DFT results

Au3La3AsP2H3 (R3)
functional: SCAN
calculated band gap: 0.31 eV

IrPt2PdSi4 (Pm)
functional: LAK
calculated band gap: 0.00 eV

GeH3BCl5AsSi (P21/m), at 1 GPa
functional: GW (G0W0@r²SCAN)
calculated band gap: 4.77 eV

RuMoTa4C2N4 (Cm), +1% (001) biaxial strain
functional: LAK
calculated band gap: 0.00 eV

tetragonal RuTa, -0.5% (100) biaxial strain
functional: HSE06
calculated band gap: 0.00 eV

Ag3PO4 (P-43n), +1.6% uniaxial strain along [001]
functional: SCAN
calculated band gap: 0.49 eV

MoV2O8 (Cmm2)
functional: B3LYP
calculated band gap: 2.34 eV

GeSeTe, 2D form
functional: HSE06
calculated band gap: 0.00 eV